| crystal | symmetry | system | method | result |
|---|---|---|---|---|
| Hf2ZrGeSi2N8 | C2, #5 | uniaxial strain ∥ [010]: -1% | HSE06@PBE | calculated lowest direct band-gap energy E_dir 3.065 eV |
| SrCaZr2O6 | Imm2, #44 | - | PBE+U | volume 13.8 Å³ per atom |